amorphous SiO₂ surface model (OH coverage = 4.1 nm⁻²), band of the symmetric C-H stretch of CH2 bonded to C and Si (one mode per cell) at the reacting site after the step O-H* + O-Si(nPr)Cl2* → (O)2Si(nPr)Cl* + HCl (earlier: Si(nPr)Cl3 binds at O-H and loses Cl as HCl), 1.5 nm² cell | PBEsol (remark: such values missed their lab check in r2SCAN+rVV10; one small patch, and a learned potential made the glass; the product may have lower forms) | harmonic wavenumber: 2933 cm-1